DFT results

amorphous indium zinc oxide with an atomic In:Zn ratio of 5:1, O atom (neighbours In at 2.05 Å (which has 5 O), In at 2.16 Å (5 O), Zn at 2.16 Å (5 O), Zn at 2.30 Å (4 O); 2.85 Å from the defect) at an O vacancy holding one H (charge +1; as H on metal; the missing O was bonded to 2 In and 1 Zn; nearest metals Zn at 1.9 Å, In at 2.2 Å, In at 2.5 Å, Zn at 3.2 Å and In at 3.2 Å) by HSE06 on r2SCAN geometries (remark: such values missed their lab check; a learned potential made the glass) => C_Q(¹⁷O) 3.53 MHz, asymmetry parameter η of the electric field gradient tensor 0.74
amorphous In-Ga-Zn oxide (In:Ga:Zn = 3:1:2), O atom (bonded to 1 In, 2 Ga and 1 Zn; 2.83 Å from the defect) at interstitial H (charge +1; as a hydroxyl; nearest metals Zn at 2.5 Å, In at 2.5 Å, In at 2.8 Å, In at 2.9 Å and Ga at 2.9 Å) by HSE06 on r2SCAN geometries (remark: such values missed their lab check; a learned potential made the glass) => C_Q(¹⁷O) 3.35 MHz